Calculated properties

According to r²SCAN shifted to the HSE06 gap, Na2CrTi2Se6 (P-1) has a n (λ = 589 nm, E at 30° to b) of 2.66, a refractive index (589 nm, nearly ⊥ ab plane) of 2.72 and a refractive index n_a at 589 nm of 3.80.

At the r²SCAN+rVV10 shifted to the HSE06 gap level, C7H6BrN3O (No. 2) shows a real part of the refractive index at 589 nm with the electric field 44° off the a axis of 1.54, a 589 nm refractive index for polarization 54° off the c-axis of 1.88 and a n (λ = 589 nm, E at 33° to b) of 2.22.

According to r²SCAN+U shifted to the HSE06 gap, Sr2TiTaO6 (No. 2) has a real part of the refractive index at 589 nm with the electric field 42° off the a axis of 2.20, a 589 nm refractive index for polarization 41° off the c-axis of 2.33 and a principal refractive index at 589 nm approximately along b* of 2.42.

At the r²SCAN shifted to the HSE06 gap level, Li3Ru2O6 (No. 12) shows a real part of the refractive index at 589 nm with the electric field 36° off the a axis of 0.14, a refractive index (589 nm, nearly ⊥ ab plane) of 2.51 and a n (λ = 589 nm, E at 36° to b) of 3.89.

According to r²SCAN shifted to the HSE06 gap, Ir2Cd3H12 (P1) has a n (λ = 589 nm, E at 50° to b) of 2.26, a 589 nm refractive index for polarization 36° off the c-axis of 2.29 and a real part of the refractive index at 589 nm with the electric field 18° off the a axis of 2.32.

At the r²SCAN+U shifted to the HSE06 gap level, Nd3Ti4O12 (No. 62) shows a refractive index n_a at 589 nm of 1.04, a refractive index for 589 nm light polarised parallel to the b-axis of 2.33 and a refractive index along the c axis at 589 nm of 2.25.

According to r²SCAN+rVV10 shifted to the HSE06 gap, C19H16O3 (No. 2) has a 589 nm refractive index for polarization 14° off the c-axis of 1.63, a real part of the refractive index at 589 nm with the electric field 40° off the a axis of 2.11 and a real part of the refractive index at 589 nm with the electric field 50° off the a axis of 2.46.

According to r²SCAN+rVV10 shifted to the HSE06 gap, Cs2Sr2AsP (P4mm) has a refractive index at 589 nm (E ⊥ c) of 2.81 and a refractive index along the c axis at 589 nm of 2.79.

According to r²SCAN+rVV10 shifted to the HSE06 gap, C4H18CaCl2O8 (No. 15) has a real part of the refractive index at 589 nm with the electric field 19° off the a axis of 1.57, a refractive index for 589 nm light polarised parallel to the b-axis of 1.57 and a 589 nm refractive index for polarization 15° off the c-axis of 1.60.

According to r²SCAN+U shifted to the HSE06 gap, LiNiAcF6 (P312) has a refractive index at 589 nm (E ⊥ c) of 1.51 and a refractive index along the c axis at 589 nm of 1.52.

According to r²SCAN shifted to the HSE06 gap, zircon LuVO4 has a refractive index at 589 nm (E ⊥ c) of 2.07 and a refractive index along the c axis at 589 nm of 2.25.

At the r²SCAN shifted to the HSE06 gap+SOC level, KHIF (No. 8) shows a 589 nm refractive index for polarization 34° off the c-axis of 1.70, a refractive index for 589 nm light polarised parallel to the b-axis of 1.70 and a real part of the refractive index at 589 nm with the electric field 37° off the a axis of 1.81.

According to r²SCAN+U+rVV10 shifted to the HSE06 gap, TlMnInBr4 (P21/m) has a refractive index for 589 nm light polarised parallel to the b-axis of 2.14, a refractive index at 589 nm for light polarized almost perpendicular to the bc plane of 2.19 and a 589 nm refractive index for polarization 4° off the c-axis of 2.26.

According to r²SCAN shifted to the HSE06 gap, LiScTeS4 (No. 74) has a refractive index n_a at 589 nm of 3.78, a refractive index for 589 nm light polarised parallel to the b-axis of 4.29 and a refractive index along the c axis at 589 nm of 4.03.

At the r²SCAN+U+rVV10 shifted to the HSE06 gap level, MoF4 (No. 69) shows a refractive index n_a at 589 nm of 1.71, a refractive index for 589 nm light polarised parallel to the b-axis of 1.71 and a refractive index along the c axis at 589 nm of 1.91.

According to r²SCAN shifted to the HSE06 gap, BaLa2TeO7 (No. 14) has a real part of the refractive index at 589 nm with the electric field 4° off the a axis of 1.99, a refractive index for 589 nm light polarised parallel to the b-axis of 2.01 and a refractive index (589 nm, nearly ⊥ ab plane) of 2.02.